Calculations on Ba4Ni3O10 [Cmce] with HSE06 hybrid DFT yield a computed band gap of 1.9 eV.
With r2SCAN meta-GGA, we obtain for Ag4HgCdGe2S8 [P-4] a volume of 23 Å³/atom.
Calculations on ZrMnGe [P4/nmm] with r2SCAN meta-GGA yield a shear modulus of 79 GPa and a Young's modulus of 195 GPa.
Calculations on Ni6InTe2 [I4mm] with r2SCAN meta-GGA yield a shear modulus of 52 GPa and a Young's modulus of 137 GPa.
With r2SCAN meta-GGA, we obtain for ReSi15N32 [R-3] an energy of formation of -0.5 eV/atom.
Calculations on WTeO6 [R-3] with r²SCAN+U+rVV10 yield a density of 7.14 g/cm³ and an energy above competing phases of 17 meV/atom.
With r2SCAN meta-GGA, we obtain for Hf6Ti6CuC4N6 [Pm] a density of 9.46 g/cm³, a cohesive energy of 6.94 eV/atom and a states at Fermi level of 0.247 per eV per atom.
Calculations on NiTe3 [Pnnm] with r²SCAN+rVV10 yield a volume of 25 Å³/atom.
Calculations on La8Gd8Al16O47 [Pm] with HSE06 hybrid DFT yield a computed band gap of 2.4 eV.
Calculations on the (10-11) surface of Y3As5O12 [R3] with r2SCAN meta-GGA (remark: perhaps lowered by a distortion) yield a surface energy of 0.8 J/m2.
With PBE0, we obtain for reidite-type HfSiO4 a net moment of 0.0 μB/atom.
Calculations on the (101) surface of BaAcSiO3N [Pnma] with r2SCAN meta-GGA yield an ionization energy of 3.6 eV.
With r2SCAN meta-GGA, we obtain for the (112) surface of Y2Pt [Pnma] a work function of 3.4 eV.
With r²SCAN+rVV10, we obtain for the (010) surface of BaLaHfTaO4N2 [Cmc21] a semilocal ionisation energy of 2.02 eV and a semilocal electron affinity of -0.04 eV.
Calculations on YScSn [I4/mmm] with GGA-PBEsol yield a bulk modulus of 69 GPa.
With BEEF-vdW, on RPBE's structures, we obtain for the (001) surface of SrYRh2 [Pmmn] (slab: large) (remark: relaxed again to a volume 10% larger than its try's) an adsorption energy of H by BEEF-vdW of -0.54 eV, an adsorption energy of CH3 by BEEF-vdW of 0.40 eV and an adsorption energy of H less that of CH3 by BEEF-vdW of -0.93 eV.